Calculated properties

Crystal	Space group	Case	Theory	Remark	Substitution energy [eV]
Hf3Ge2	P4/mbm	Sb_Hf defect (4-fold site), 1 out of 18	SCAN+rVV10	doubtful: it includes the strain energy of another functional's geometry	2.2
Au2ZnGa2	P6_3/mmc	Ag_Au defect, 1 out of 12	PET-OMAD-S (machine-learned potential)	-	0.7
CuGe2As3	Cc	Al_Ge defect (site 1 of 2), 1 out of 12	r²SCAN+D3(BJ)-ATM	-	-0.9
α-trigermanium tetranitride	-	Be_Ge defect (site 2 of 2), 1 out of 12	MACE-MPA-0 (machine-learned potential)	-	0.4
rock-salt lead monoselenide	-	Br_Se defect, 1 out of 16	SG4	doubtful: it includes the strain energy of another functional's geometry	0.0
Sr3InRhO6	R-3c	Ru substituting for Rh, 1 in 4	r²SCAN+rVV10	doubtful: the cell isn't fully relaxed	0.6
PuGa3	P6_3/mmc	Pb_Ga defect, 1 out of 18	HSE	not the ground state; doubtful: it includes the strain energy of another functional's geometry	0.5
Pd5Zn6	C2/m	Pt substituting for Pd (site 3 of 3), 1 in 15	MACE-MPA-0 (machine-learned potential)	-	0.0
PdNi2Sn	P4/mmm	Zn_Pd defect, 1 out of 8	r²SCAN	-	0.2
orthorhombic SiSe2	Ibam	W substituting for Si, 1 in 16	r²SCAN	doubtful: it includes the strain energy of another functional's geometry	2.4
YTaN2	Pnma	La substituting for Y, 1 in 8	PET-OMAD-S (machine-learned potential)	-	1.8
TiNb3C2N2	I4/mmm	Mo_Nb defect (next to 2 C and 4 N), 1 out of 12	r²SCAN+SOC	doubtful: it includes the strain energy of another functional's geometry	1.8
HfSnS2Te2	P-3m1	I_S defect, 1 out of 8	r²SCAN+rVV10	doubtful: it includes the strain energy of another functional's geometry	0.5
rock-salt tin(II) selenide	-	Lu_Sn defect, 1 out of 16	r²SCAN+SOC	doubtful	-3.0
Li2CaMgCl6	R3	Zn_Mg defect, 1 out of 4	HSE	doubtful: it includes the strain energy of another functional's geometry	2.4
CdIn2S2Se2	C2	Al_In defect (site 1 of 2), 1 out of 10	LDA	doubtful: it includes the strain energy of another functional's geometry	-1.1